First-principles data

Al5GaIr6 in #65
functional: r2SCAN+rVV10
remark: doubtful: it includes the strain energy of another functional's geometry
formation energy: -0.9 eV per atom

AlGa5P4Sb2 in #156
functional: DFT-r2SCAN
formation energy: -0.4 eV per atom

CaIn2Pt4Sn in #166
functional: SOGGA
formation energy: -0.5 eV per atom

CoF6Ga in #148
functional: DFT-PBEsol
formation energy: -2.1 eV per atom